First-principles data

the aqueous oxidation of the Si-H bond of SiH(GeH3)F-H (a cluster model of SiGe) by peracetic acid, 3 further explicit waters, etchant at 1 mol/L, multistep oxidation | PBE0-D3(BJ)/SMD//B3LYP-D4 (remark: this method missed its lab check; the change with temperature is unreliable) | log10 of the per-bond transition state theory rate in s⁻¹ at 80 °C in 1 M etchant 0.5
acidic Ge–Si hydrolysis (cluster: Ge(SiH$_{3}$)(OH)$_{2}$-SiH$_{3}$, model for: SiGe, etchant: aq. H$_{3}$O⁺), 3 additional explicit water molecules, 1 M etchant, direct pathway without adduct formation | LC-ωPBE-D3(BJ)/SMD//B3LYP-D4 (remark: this method missed its lab check; the change with temperature is unreliable; probably too high, as the hydronium must stay beside the bond; ωB97M-V's barriers for Ge and SiGe are far above those from measured etch rates) | log10 of the per-bond transition state theory rate in s⁻¹ at 80 °C in 1 M etchant -19.3 | log10 of the per-bond transition state theory rate in s⁻¹ at 160 °C in 1 M etchant -15.4
cleavage of the Ge-H bond in GeH(GeH$_{3}$)F-H (Ge cluster model) by aqueous HF$_{2}$⁻, 3 additional explicit water molecules, 1 M etchant, direct pathway without adduct formation | ωB97M-V/C-PCM//B3LYP-D4 (remark: this method missed its lab check; the change with temperature is unreliable; ωB97M-V's barriers for Ge and SiGe are far above those from measured etch rates) | log10 of the per-bond transition state theory rate in s⁻¹ at 80 °C in 1 M etchant -7.8
the aqueous cleavage of the Si-Ge bond of SiH2(GeH3)-GeH3 (a cluster model of SiGe) by HCl, 3 further explicit waters, etchant at 1 mol/L, its parts already together, direct path with no adduct | r²SCAN-D4/SMD//B3LYP-D4 (remark: this method missed its lab check; the change with temperature is unreliable; rough, as its top isn't a saddle; ωB97M-V's barriers for Ge and SiGe are far above those from measured etch rates) | base-10 logarithm of the per-bond Eyring rate in s⁻¹ at 80 °C and a pre-associated etchant concentration of 1 mol L⁻¹ -5.7
Si–H oxidation in Si(SiH$_{3}$)$_{3}$–H (Si model cluster) by ClO⁻(aq), reactants plus 3 explicit H2O, etchant conc. 1 M, multistep oxidative route | PBE0-D3(BJ)/SMD//B3LYP-D4 (remark: this method missed its lab check; the change with temperature is unreliable) | log10 of the per-bond transition state theory rate in s⁻¹ at 80 °C in 1 M etchant -0.2
aqueous Si(GeH$_{3}$)$_{2}$(OH)-GeH$_{3}$ + HF reaction (Si–Ge cleavage, SiGe cluster model), associative attack at 1 molar etchant, with 3 more water molecules included explicitly | LC-ωPBE-D3(BJ)/SMD//B3LYP-D4 (remark: this method missed its lab check; the change with temperature is unreliable; ωB97M-V's barriers for Ge and SiGe are far above those from measured etch rates) | log10 of the per-bond transition state theory rate in s⁻¹ at 80 °C in 1 M etchant -2.3
the aqueous cleavage of the Ge-Ge bond of Ge(GeH3)(OH)2-GeH3 (a cluster model of germanium) by OH⁻, 3 further explicit waters, etchant at 1 mol/L, associative path | ωB97M-V/C-PCM//B3LYP-D4 (remark: this method missed its lab check; the change with temperature is unreliable; ωB97M-V's barriers for Ge and SiGe are far above those from measured etch rates) | log10 of the per-bond transition state theory rate in s⁻¹ at 80 °C in 1 M etchant 2.2
aqueous scission of the titanium–oxygen bond in Ti(OH)$_{2}$F-OTi(OH)$_{3}$ (a molecular model for TiO$_{2}$) by HF in the presence of H$_{3}$O⁺, 1 M pre-complexed etchant, +3 explicit H2O, new metal-ligand bond forms first | LC-ωPBE-D3(BJ)/SMD//B3LYP-D4 (remark: this method missed its lab check; the change with temperature is unreliable; the metal has fewer neighbors than in many solids, so may react far more easily than its film; the metal may hold too few waters; ωB97M-V's barriers on metals are below measured ones; forms with a further bridge, which can be much lower, were left out) | base-10 logarithm of the per-bond Eyring rate in s⁻¹ at 80 °C and a pre-associated etchant concentration of 1 mol L⁻¹ 4.4
the aqueous cleavage of the Si-Ge bond of SiH2(GeH3)-GeH3 (a cluster model of SiGe) by water (helped by NH3), 3 further explicit waters, etchant at 1 mol/L, direct path with no adduct | LC-ωPBE-D3(BJ)/SMD//B3LYP-D4 (remark: this method missed its lab check; the change with temperature is unreliable; ωB97M-V's barriers for Ge and SiGe are far above those from measured etch rates) | log10 of the per-bond transition state theory rate in s⁻¹ at 80 °C in 1 M etchant -0.4
OH⁻-induced Si–C bond scission in SiF$_{3}$–CH$_{3}$ (low-k OSG cluster model) in aqueous solution, associative attack at 1 molar etchant, with 6 more water molecules included explicitly | PBE0-D3(BJ)/SMD//B3LYP-D4 (remark: this method missed its lab check; the change with temperature is unreliable) | log10 of the per-bond transition state theory rate in s⁻¹ at 80 °C in 1 M etchant -7.2
the aqueous cleavage of the Si-O bond of Si(OSiH3)2(OH)-OSiH3 (a cluster model of SiO2) by HF with acetic acid, 3 further explicit waters, etchant at 1 mol/L, its parts already together, associative path | LC-ωPBE-D3(BJ)/SMD//B3LYP-D4 (remark: this method missed its lab check; the change with temperature is unreliable) | base-10 logarithm of the per-bond Eyring rate in s⁻¹ at 80 °C and a pre-associated etchant concentration of 1 mol L⁻¹ 2.8
the aqueous cleavage of the Si-N bond of Si(NH2)F2-NHSiH3 (a cluster model of silicon nitride) by F⁻, 3 further explicit waters, etchant at 1 mol/L, associative path | LC-ωPBE-D3(BJ)/SMD//B3LYP-D4 (remark: this method missed its lab check; the change with temperature is unreliable; ωB97M-V's Si-N barriers are far below those from measured etch rates) | log10 of the per-bond transition state theory rate in s⁻¹ at 80 °C in 1 M etchant 2.3
OH⁻ attack on SiH$_{3}$-F in water leading to Si–F cleavage, associative attack at 1 molar etchant, with 3 more water molecules included explicitly | DLPNO-CCSD(T)/CBS//B3LYP-D4 plus ωB97M-V/SMD solvation (remark: this method missed its lab check; the change with temperature is unreliable; rough, as its top isn't a saddle) | log10 of the per-bond transition state theory rate in s⁻¹ at 80 °C in 1 M etchant 7.1
reaction in water of the OH⁻ anion with the silicon nitride model compound SiF$_{3}$-N(SiH$_{3}$)$_{2}$ to break the Si–N bond, associative attack at 1 molar etchant, with 3 more water molecules included explicitly | LC-ωPBE-D3(BJ)/SMD//B3LYP-D4 (remark: this method missed its lab check; the change with temperature is unreliable; ωB97M-V's Si-N barriers are far below those from measured etch rates) | log10 of the per-bond transition state theory rate in s⁻¹ at 80 °C in 1 M etchant 0.9
aqueous reaction of [B(OH)$_{3}$-F]⁻ with OH⁻ that breaks the B–F bond, 3 additional explicit water molecules, 1 M etchant, dissociative pathway | PBE0-D3(BJ)/SMD//B3LYP-D4 (remark: this method missed its lab check; the change with temperature is unreliable; continuum solvation is poor at so high a charge) | log10 of the per-bond transition state theory rate in s⁻¹ at 80 °C in 1 M etchant 2.9
wet-etch step in which acid hydrolysis with H$_{3}$O⁺(aq) breaks the B-O bond of B(OH)F-OSi(OH)$_{3}$ (model cluster for borosilicate glass), associative attack at 1 molar etchant, with 3 more water molecules included explicitly | ωB97M-V/C-PCM//B3LYP-D4 (remark: this method missed its lab check; the change with temperature is unreliable; probably too high, as the hydronium must stay beside the bond) | log10 of the per-bond transition state theory rate in s⁻¹ at 80 °C in 1 M etchant 1.4 | log10 of the per-bond transition state theory rate in s⁻¹ at 160 °C in 1 M etchant 1.4
aqueous cleavage of the B-O bond of B(OH)2-OPO(OH)2 (a cluster model of borophosphosilicate glass) by OH⁻, associative attack at 1 molar etchant, with 3 more water molecules included explicitly | r²SCAN-D4/SMD//B3LYP-D4 (remark: this method missed its lab check; the change with temperature is unreliable) | log10 of the per-bond transition state theory rate in s⁻¹ at 80 °C in 1 M etchant 8.6
aqueous cleavage of the Al-O bond of [C2H8AlO8]⁺ (SMILES O=C1[O][Al+:1](<-[OH2])(<-[OH2])(<-[OH2])(<-[OH2:2])[O]C1=O, between its mapped atoms) by water, water exchange in pure water, 3 additional explicit water molecules | LC-ωPBE-D3(BJ)/SMD//B3LYP-D4 (remark: this method missed its lab check; the change with temperature is unreliable; ωB97M-V's barriers on metals are below measured ones) | log₁₀(k$_{TST}$/s⁻¹) per bond (pure H₂O, 80 °C) 7.9 | log₁₀(k$_{TST}$/s⁻¹) per bond (pure H₂O, 160 °C) 7.7
the aqueous cleavage of the Zn-O bond of Zn(OH)(H2O)2-OZn(OH)(H2O)2 (a cluster model of an oxide of In, Ga, Zn or Sn, such as IGZO or ITO) by HF, 3 further explicit waters, etchant at 1 mol/L, a path on which the metal first binds the new group | r²SCAN-D4/SMD//B3LYP-D4 (remark: this method missed its lab check; the change with temperature is unreliable; the metal has fewer neighbors than in many solids, so may react far more easily than its film; the metal may hold too few waters; ωB97M-V's barriers on metals are below measured ones; forms with a further bridge, which can be much lower, were left out) | log10 of the per-bond transition state theory rate in s⁻¹ at 80 °C in 1 M etchant 8.4
aqueous SiH$_{2}$(OH)-Ge(SiH$_{3}$)$_{3}$ + HF reaction (Si–Ge cleavage, SiGe cluster model), associative attack at 1 molar etchant, with 3 more water molecules included explicitly | PBE0-D3(BJ)/SMD//B3LYP-D4 (remark: this method missed its lab check; the change with temperature is unreliable; ωB97M-V's barriers for Ge and SiGe are far above those from measured etch rates) | log10 of the per-bond transition state theory rate in s⁻¹ at 80 °C in 1 M etchant 3.2
HF attack on SiF$_{3}$-CH$_{2}$SiH$_{3}$ (a cluster representing SiC or SiCO) in water leading to Si–C cleavage, associative attack at 1 molar etchant, with 3 more water molecules included explicitly | LC-ωPBE-D3(BJ)/SMD//B3LYP-D4 (remark: this method missed its lab check; the change with temperature is unreliable) | log10 of the per-bond transition state theory rate in s⁻¹ at 80 °C in 1 M etchant -9.5
Si–N bond cleavage by HF together with H$_{3}$O⁺ in the silicon nitride cluster model Si(OH)$_{2}$F-NHSiH$_{3}$ in aqueous solution, associative mechanism, 3 additional explicit waters, preformed etchant complex at 1 mol/L | r²SCAN-D4/SMD//B3LYP-D4 (remark: this method missed its lab check; the change with temperature is unreliable; ωB97M-V's Si-N barriers are far below those from measured etch rates) | base-10 logarithm of the per-bond Eyring rate in s⁻¹ at 80 °C and a pre-associated etchant concentration of 1 mol L⁻¹ 5.9
reaction in water of the HF$_{2}$⁻ anion with the silicon nitride model compound Si(OH)$_{2}$F-NHSiH$_{3}$ to break the Si–N bond, associative attack at 1 molar etchant, with 3 more water molecules included explicitly | LC-ωPBE-D3(BJ)/SMD//B3LYP-D4 (remark: this method missed its lab check; the change with temperature is unreliable; ωB97M-V's Si-N barriers are far below those from measured etch rates) | log10 of the per-bond transition state theory rate in s⁻¹ at 80 °C in 1 M etchant 5.1
aqueous Sn(OH)$_{3}$-OSn(OH)$_{3}$ + HF reaction (Sn–O cleavage, SnO$_{2}$ cluster model), 1 further explicit water, etchant at 1 mol/L, a path on which the metal first binds the new group | ωB97M-V/C-PCM//B3LYP-D4 (remark: this method missed its lab check; the change with temperature is unreliable; the metal has fewer neighbors than in many solids, so may react far more easily than its film; the metal may hold too few waters; ωB97M-V's barriers on metals are below measured ones; forms with a further bridge, which can be much lower, were left out) | log10 of the per-bond transition state theory rate in s⁻¹ at 80 °C in 1 M etchant 2.6